Crystal & Space group & Case & Method & Remark & Result \\
\hline
Lu2ZrO5 & Cmcm & - & DD-r²SCANH with spin-orbit coupling & - & DD-r2SCANH minimum direct gap minus fundamental gap 0.16 eV \\
AgGaTeSe & Cc & (1 1 -1)-oriented surface & r²SCAN+rVV10 & - & specific surface energy 0.44 J/m² \\
Zr5Ga2C3 & R-3m & interstitial H & r2SCAN & - & H binding energy (one added atom) 0.31 eV; ΔV_rel(H_i) -1.2 Å3; change in the cell's net magnetic moment due to a single hydrogen interstitial 0.00 μ_B \\
Hf2Se & P6_3/mmc & - & the RPA on the rivals' mixture (on r²SCAN's orbitals) & - & energy above the mixture of competing phases (RPA) -83 meV atom⁻¹ \\
PrPd3Zn2 & P6/mmm & neutral missing Pd atom (V_Pd) & r²SCAN with the RPA's correction & - & V_Pd formation energy (RPA-corrected) 2.16 eV \\
Mn4FeAl5 & P4/mmm & - & r2SCAN & - & maximum magnetic moment on an individual atom 3.16 μ_B; saturation magnetic polarisation Js 0.00 T; absolute spin polarisation at the Fermi level 0.00 %; energetic preference for ferromagnetism over the lowest-lying alternative ordering -39 meV per magnetic atom \\
Cu2MgSiTeSe3 & Pmn2_1 & - & HSE06 & - & net magnetization 0.00 μ_B/atom \\
Tl-2234 (Tl2Ba2Ca3Cu4O12) & - & - & r2SCAN & - & net magnetization 0.00 μ_B/atom \\
Pd2AuBi & Fm-3m & (2 1 0)-oriented surface & RPBE & - & vacuum work function 4.38 eV \\
CsCaCo4P4 & P4/mmm & - & PBEsol & - & mass density 5.28 g/cm3; energy relative to competing phases 29 meV atom⁻¹; N(EF) 0.74 per eV per atom \\
Ca2OTe & P4/nmm & - & r²SCAN+rVV10 & - & net magnetization 0.00 μ_B/atom \\
YAgTe2 & R-3m & - & HSE06 with spin-orbit coupling & - & calculated band gap 1.24 eV \\
Hf4PbC3 & P6_3/mmc & - & r²SCAN+rVV10 & - & volume 15.0 Å³ per atom \\
Bi8NiAl7(BO3)16 & C2 & - & HSE06 & - & calculated band gap 3.38 eV \\
TbAlSi2O7 & P2_1/c & face: (0 1 1) & a learned potential, on slabs that it relaxed and DFT didn't & - & Wulff-averaged surface energy from slabs optimized by a machine learning interatomic potential without DFT relaxation 1.44 J/m²; surface area share of the dominant form in the equilibrium morphology (slabs relaxed by ML potential, not DFT) 25 %; equilibrium morphology flatness from MLFF-optimised slabs without DFT re-optimisation 1.18; equilibrium morphology elongation (slabs optimised with an ML potential, not with DFT) 1.379; Wulff shape sphericity (MLIP-relaxed slabs, no DFT relaxation) 0.92; area fraction of {011} facets in the Wulff shape (MLIP-relaxed slabs, no DFT relaxation) 4 % \\
Hf2N & P4_2/mnm & - & r2SCAN & - & net magnetization 0.00 μ_B/atom \\
WIr7 & Fm-3m & - & r2SCAN & - & net magnetization 0.00 μ_B/atom \\
Pb2S5 & P1 & - & derived from a search for surface states (r²SCAN+rVV10) & a learned potential puts a cut that couldn't be used 0.06 J/m² lower; a narrow gap among heavy atoms, without spin-orbit coupling & semi-local surface gap normalised to the bulk value, Eg,surf/Eg,bulk 0.00 % \\
ZrMo2O8 & C2/m & - & HSE06 & - & calculated band gap 4.52 eV \\
GdWO4Cl & C2/m & - & r²SCAN+U & - & volume 17.9 Å³ per atom \\
Hf3Mn2Ga6 & Pmmn & (0 1 1)-oriented surface & RPBE & - & Ead of N using RPBE -1.21 eV \\
HfNb2Mo & Immm & - & r2SCAN & - & formation energy -0.06 eV atom⁻¹ \\
RbTa(PO4)2 & C2/m & - & r2SCAN & - & volume 15.8 Å³ per atom \\
Sr4Au3Zn & Pmm2 & - & r2SCAN & - & formation energy -0.68 eV atom⁻¹ \\
BaAu2Zn2 & P4/nmm & (103) surface & r²SCAN+rVV10 & - & vacuum work function 3.36 eV \\
Nb3V & Cmcm & - & r2SCAN & - & bulk elastic modulus 151 GPa \\
Al2GeTe & I-42d & - & a search for surface states (r²SCAN+rVV10) & may differ on a face or cut of like energy & calculated extent of unoccupied surface states into the band gap 0.44 eV; calculated extension of filled surface states into the gap from the valence band edge 0.02 eV; calculated total extent of surface states into the band gap 0.46 eV \\
Ca24Co5InO36 & P-3 & - & r²SCAN+U & - & volume 12.3 Å³ per atom \\
Sr2PdCu & P6_3/mmc & (0001)-oriented surface, slab: large & RPBE & - & Ead of H using RPBE -0.35 eV; Ead of S using RPBE -2.497 eV; difference in energy of adsorption (H minus S) at the GGA-RPBE level 2.15 eV \\
Ca23GaZr4O32 & Cm & - & r²SCAN0 & - & mass density 3.60 g/cm3; energy relative to competing phases 56 meV atom⁻¹ \\
Mg2Co3Si & P6_3/mmc & (11-23)-oriented surface & r2SCAN & - & specific surface energy 1.91 J/m² \\
Sr3Nb2O7 & Cmcm & - & r2SCAN & - & formation energy -3.07 eV atom⁻¹ \\